Simulation summary

[r²SCAN] Al₃Cu₂ [P3̄m1, #164] (remark: not checked against measurements): open-sheet share of the Fermi surface area = 79 %, Sh,closed/SFS (area ratio, closed hole pockets to total Fermi surface) = 20 %
[HSE06 on r2SCAN+rVV10 geometries] anatase TiO2 with 2 Y for Ti and 1 W for Ti in 8 formula units, lowest arrangement found, stress-free (remark: the same calculation in r2SCAN+rVV10 missed its lab check; the anatase cell is partly reconstructed; these methods wrongly put other TiO2 phases below rutile): energy difference ΔE relative to the rutile structure = -124.8 meV per formula unit
[PBEsol on HSE06 geometries] silicon, In(Si)-Siᵢ complex, charge 0, spin 1/2, about Cs symmetry, nucleus: Si with 5 Si at 2.33 to 2.56 Å, 2.56 Å from the atom with the most spin, mean of 2 alike (remark: probably depends on the cell's size; the isotropic part lacks core polarization): ²⁹Si a_iso = -25.3 MHz, ²⁹Si anisotropic hyperfine parameter b (with A∥ = a + 2b) = -1.06 MHz
[r²SCAN] Ir₇Sc₄Si₆ [Im3̄m, #229], r2SCAN structure: average Fermi velocity = 3.51 ×10⁵ m/s
[PBEsol on r2SCAN geometries] Al-for-Ru substitution in amorphous Ru₅₀Zr₅₀, mean over sites (remark: not checked against measurements; a learned potential made the glass; sites were chosen for an easy hop of the host's atom): energy barrier for hopping into an adjacent Ru vacancy = 1.23 eV
[r²SCAN] C [Fd-3m], interstitial Zn, charge -1, 1 unpaired electron: Zn–C distance (4th nearest C atom) = 1.80 Å, k_stretch(Zn–C) for the 4th nearest C = 22.1 eV/Å², Zn–C distance (5th nearest C atom) = 1.90 Å, k_stretch(Zn–C) for the 5th nearest C = 11.3 eV/Å²
[RPBE ΔSCF on r2SCAN+rVV10 geometries] pristine aluminum (111) substrate, surface Al atom (bonded to 8 Al, and to Mo of the adsorbate; 0.1 Å above the adsorbate-free surface's top heavy atom) beside the adsorbed product of the step MoCl4* → MoCl3* + Cl* (earlier: MoCl5 dissociates at its bond to Cl), coverage 0.91 per nm² (remark: its lab check passed, but had no case like this; the product may have lower forms): Al 2p3/2 BE (vs. EF, one-point calibration to experiment) = 72.31 eV, ΔEB(Al 2p3/2) relative to the substrate line = -0.33 eV
[LAK with a full core hole on r2SCAN geometries] amorphous phase of In-Ga-Zn-O with 5:1:6 cation stoichiometry, random O atom, defect-free (remark: such values missed their lab check; a learned potential made the glass): intensity-weighted mean energy of the O K-edge absorption from 528 to 548 eV, averaged over the 5 sites bonded to 3 indium and 1 zinc atoms, with 1 eV broadening and calibration to the measured peak of ZnO = 538.24 eV, intensity-weighted mean energy of the O K-edge absorption from 528 to 548 eV, averaged over the 5 sites bonded to 1 indium and 3 zinc atoms, with 1 eV broadening and calibration to the measured peak of ZnO = 538.55 eV
[r²SCAN] low-density a-InGaZnO₄ (ρ = 4.75 g/cm³), O atom (bonded to 2 Ga and 1 Zn; 2.98 Å from the defect) at an O vacancy holding one H (charge -1; as H on metal; the missing O was bonded to 2 Ga and 1 Zn; nearest metals Zn at 1.7 Å, Ga at 1.7 Å, Ga at 2.9 Å, Ga at 3.5 Å and In at 3.8 Å) (remark: such values missed their lab check; a learned potential made the glass; metals trap two of the electrons, and in HSE06 such forms are almost never as stable as charge +1): ¹⁷O NMR quadrupolar coupling parameter C_Q = 6.06 MHz, asymmetry parameter of the nuclear quadrupole interaction = 0.31
[PBE0-D3(BJ)/SMD//B3LYP-D4] the aqueous oxidation of the Ga-P bond of Ga(OH)2(H2O)-PH2 (a cluster model of GaP) by H2O2 with H3O⁺, 3 further explicit waters, etchant at 1 mol/L, its parts already together, multistep oxidation (remark: this method missed its lab check; the metal has fewer neighbors than in many solids, so may react far more easily than its film; the metal may hold too few waters; ωB97M-V's barriers on metals are below measured ones): Gibbs free energy barrier at 25 °C (largest rise from the reactants or any preceding minimum) = 89.3 kJ mol⁻¹, log10 of the per-bond transition state theory rate in s⁻¹ at 25 °C with 1 M preformed etchant complex = -2.9
[r²SCAN] amorphous In-Ga oxide (In:Ga = 1:1), In atom (with a share of the trapped electrons; neighbours O at 2.15 and 2.26 Å; nearest metal Ga at 2.87 Å; 3.63 Å from the defect) at an O vacancy holding one H (charge -1; as H on metal; the missing O was bonded to 3 In; nearest metals In at 1.6 Å, In at 2.1 Å, Ga at 3.1 Å, In at 3.5 Å and In at 3.6 Å) (remark: not checked against measurements; a learned potential made the glass; it may ionize in a larger cell; metals trap two of the electrons, and in HSE06 such forms are almost never as stable as charge +1; without the cell's charged background, about 0.2 eV higher per unit of positive charge; with the core hole its sign may differ): In 1s binding energy shift without final-state effects, relative to the In average in the defect-free film = -0.10 eV, In 1s binding energy shift without final-state effects, relative to the same atom in the absence of the defect = -0.35 eV
[LDA on r2SCAN+rVV10 geometries] Mg_Al–V_N complex at the 180° (101̄0) domain wall in wurtzite AlN, the zigzag inversion boundary IDB*, charge +2, defect at (0.333, 0.667, 0) and (0.333, 0.667, -0.5) of the non-polar parent's cell, one defect per 93 Å² of wall (remark: not checked against measurements; uncorrected for its images' field, which can attract the wall): Eb to the domain wall (positive if attractive) = 0.498 eV, magnitude of the energy change of the defect from one domain to the other = 0.178 eV
[r2SCAN+rVV10] wz-ZnO, (0001) film at -1% biaxial strain: mean Z*⊥(Zn), perpendicular to c = 2.07 e, mean c-axis Born effective charge of Zn = 2.15 e, mean Z*⊥(O), perpendicular to c = -2.07 e, mean c-axis Born effective charge of O = -2.15 e
[HSE] rutile GeO2 [P42/mnm], vacancy of Ge, in its lowest form at each charge (remark: the same atoms are lower as another defect; a doubtful state; the supercell may bias an open shell's anisotropy; not checked against measurements): dE_f/dε for biaxial strain in the (001) plane, tension positive, q = 0 = -313 meV/%, strain derivative of the defect formation energy under uniaxial tension along [100], charge state 0 = -86 meV/%
[collision-limit rate theory on ωB97M-V//ωB97X-D3(BJ)] the gas-phase ligand exchange TaF5 + TiCl4 → TaClF4 + TiCl3F (remark: not checked against measurements; no saddle was found, and the real rate may be far lower): upper bound on log10(reaction probability per collision) at 100 °C (high-pressure limit) = -0.1, upper bound on log10(reaction probability per collision) at 200 °C (high-pressure limit) = -0.1, upper bound on log10(reaction probability per collision) at 300 °C (high-pressure limit) = -0.1, upper bound on log10(reaction probability per collision) at 400 °C (high-pressure limit) = -0.1
[B3LYP-D4/C-PCM with no outer waters] aqueous [CrF6]³⁻, octahedral, quartet: ZPE correction = 27.5 kJ mol⁻¹, harmonic νs(Cr–L) = 470 cm-1, chromium coordination number (CN) = 6
[DD-RSH-CAM] 2H-molybdenum ditelluride [P6₃/mmc, #194], Clᵢ defect: nearest-neighbor Cl-Te distance (charge state +1) = 2.31 Å, nearest-neighbor Cl-Te distance (charge state -1) = 2.90 Å
[ωB97M-V//r2SCAN+rVV10] OH-terminated amorphous HfO₂ (6.7 OH nm⁻²), reaction O-H* + HfCpCl3 → O-Hf(C5H5)Cl2* + HCl (HfCpCl3 = trichloro(cyclopentadienyl)hafnium) at a full inhibitor layer of bis(dimethylamino)dimethylsilane (bound by SiMe2(NMe2)2 + H* → SiC4H12N* + C2H7N; 1.7 per nm²), 1.19 nm² cell (remark: not checked against measurements; one patch of a glass that a learned potential made): reaction energy to the fully separated products, referenced to the separated reactants = 0.54 eV
[r2SCAN+rVV10] BuNH2 adsorbed on TiN(111), with a full layer of O in the places of the next N, and H on one O in three, coverage 1.08 per nm², reacted: C4H12N (with H from the surface, unbound) (remark: not checked against measurements; an idealized termination; other products may be lower): adsorption energy of the reacted state relative to the gas-phase molecule (negative if exothermic) = -1.22 eV
[PBE0-D3(BJ)] gaseous Cu(dmp)2, dmp: 3-dimethylaminopropyl: central-atom-to-ligand Cu-C distance = 1.992 Å, central-atom-to-ligand Cu-N distance = 2.196 Å, intrinsic atomic orbital partial charge on the central copper = 0.97 e, Bader charge of the central Cu atom = 0.78 e
[PBE0-D3(BJ)/SMD//B3LYP-D4] Si-N cleavage reaction in silicon nitride wet etching by aqueous H₂F₃⁻ (model cluster SiF₃-N(SiH₃)₂), 3 further explicit waters, etchant at 1 mol/L, associative path (remark: this method missed its lab check; the change with temperature is unreliable; ωB97M-V's Si-N barriers are far below those from measured etch rates): log10 of the Eyring rate constant per bond (s⁻¹) at 80 °C and 1 M etchant = 5.4
[optB88-vdW//r2SCAN+rVV10] methylated amorphous SiO2 (a model of SiOCH), with 2.8 Si-CH3 and 1.4 OH per nm², reaction O-H* + RuCpEt(CO)2 → O-Ru(C5H5)(CO)2* + C2H6 (RuCpEt(CO)2 = dicarbonyl(cyclopentadienyl)(ethyl)ruthenium), 1.45 nm² cell (remark: not checked against measurements; one patch of a glass that a learned potential made; the slab may have a lower form): E(adsorbed products) − E(separated reactants) = -1.13 eV, reaction energy to the fully separated products, referenced to the separated reactants = -0.67 eV, product desorption energy = 0.46 eV
[RPBE on rescaled r2SCAN geometries] Al3Sc [Pm-3m], P trapped at a vacancy of Al (remark: not checked against measurements): common logarithm of the vacancy content per matrix atom that puts half of the P in P–vacancy complexes at 100 °C = -38.8, common logarithm of the vacancy content per matrix atom that puts half of the P in P–vacancy complexes at 400 °C = -21.8, common logarithm of the vacancy content per matrix atom that puts half of the P in P–vacancy complexes at 800 °C = -14.0
[HSE] β-silicon nitride [P6₃/m, #176], C(Si) defect, charge +1, spin 1/2, about Cs symmetry, nucleus: Si with 4 N at 1.73 to 1.75 Å, 3.34 Å from the atom with the most spin, mean of 2 alike (remark: the isotropic part lacks core polarization): ²⁹Si a_iso = 2.56 MHz, ²⁹Si anisotropic hyperfine parameter b (with A∥ = a + 2b) = -0.52 MHz